DFT results

ScAg5Si in P4/mmm
functional: LDA
mean density of states in a window of roughly ±0.2 eV centred on EF: 0.511 states/eV per atom

BeMg2BN3 in P6_3/mmc
functional: SevenNet-0 (machine-learned potential)
lowest optical phonon frequency at Γ (imaginary shown as negative): 55.58 cm⁻¹

In4P3Sb in Amm2, (100) biaxial strain, ε = -0.75%
functional: r2SCAN+D4
remark: doubtful: the gap is so narrow that the bands may be crossed or inverted
computed band gap: 0.14 eV

RuPdCaGe2 in I-4m2
functional: rMS-RPBEl
volume: 18.3 A^3/atom

Sr4S3Se in P4/mmm, at 0.5 GPa
functional: r2SCAN
computed band gap: 2.78 eV

GaPtZr4 in I422
functional: r2SCAN+SOC
mean density of states in a window of roughly ±0.2 eV centred on EF: 0.909 states/eV per atom

ScIn3Se4Te2 in Cm
functional: rVV10
enthalpy of formation: -0.65 eV per atom

zincblende SnGe, (001) biaxial strain, ε = +4.5%
functional: PBEsol
volume: 29.9 A^3/atom

TiAu2Sn in P4/mmm
functional: PBEsol
remark: without LO-TO splitting
ω_max(Γ): 219 cm⁻¹

TiZrGe2Si2 in F222
functional: PET-MAD-S 1.6 (machine-learned potential)
lowest optical phonon frequency at Γ (imaginary shown as negative): 97.77 cm⁻¹

CuSbSe in Pnma
functional: r2SCAN
enthalpy of formation: -0.16 eV per atom

Pb3ZnSe4 in Amm2
functional: PBEsol
lowest optical phonon frequency at Γ (imaginary shown as negative): 14.60 cm⁻¹

InCu in C2/m
functional: PBEsol+D3(BJ)
mean density of states in a window of roughly ±0.2 eV centred on EF: 0.227 states/eV per atom
mean Fermi velocity ⟨vF⟩: 11.51 10⁵ m/s

Sr4Te2Br3Cl in Cm
functional: HSE06+D3(BJ)
GH: 14.27 GPa
Hill-averaged Young's modulus: 37.42 GPa
maximum phonon frequency at Γ (simulation cell): 183.0 cm⁻¹
energy relative to the composition-weighted average of Sr2TeBr2 and Sr2TeCl2 in their P-3m1 forms: 3.330 meV/atom
VRH Poisson's ratio: 0.311
polycrystalline longitudinal sound velocity: 3.425 km/s

InPt2F8 in C2/m
functional: r2SCAN+rVV10
remark: without LO-TO splitting
ω_max(Γ): 627 cm⁻¹

CuGdO2 in P6_3/mmc, (0001) biaxial strain, ε = -3%
functional: HSE06
largest on-site spin moment: 6.927 μ_B
energy relative to the unstrained structure: 18.54 meV/atom
direction-averaged in-plane stress σip (positive for tension): -6.363 GPa

HfV5Sn2 in P-4m2
functional: PET-OMat-S (machine-learned potential)
GH: 20.82 GPa
Hill-averaged Young's modulus: 59.28 GPa
single-crystal elastic constant C11: 218.0 GPa
single-crystal elastic constant C12: 85.94 GPa
single-crystal elastic constant C13: 87.68 GPa
single-crystal elastic constant C33: 204.2 GPa

Au3TaSSe3 in R3m
functional: r2SCAN+D3(BJ)-ATM
volume: 26.9 A^3/atom

1T-PtS2
functional: r2SCAN+D3(BJ)
unit-cell edge length a: 3.552 Å
c-axis lattice parameter: 5.089 Å
crystallographic density Dx: 7.743 g/cm^3
average nearest-neighbor distance: 2.387 Å
average distance between S and its 3 nearest neighbours: 2.387 Å
expt.: a = 3.537 Å (CdI2 type), density = 7.66 g/cm³ (298 K)

CdMgF4 in I4_1md
functional: r2SCAN
remark: doubtful
directionally averaged hole effective mass (harmonic mean): 2.370 m_e

Al7As5Sb2 in I-4m2
functional: PBEsol
effective mass of electrons: 0.18 m_e

CdLiTeI in R3m
functional: PBEsol+D3(BJ)
directionally averaged hole effective mass (harmonic mean): 0.271 m_e

LaCa2O3 in P-3m1
functional: r2SCAN
lowest optical phonon frequency at Γ (imaginary shown as negative): 116.4 cm⁻¹

Al2TeSe4 in I4/m, +2% biaxial strain in the (001) plane, other dimensions held
functional: PBEsol
energy relative to the unstrained structure: 2.336 meV/atom
direction-averaged in-plane stress σip (positive for tension): 0.766 GPa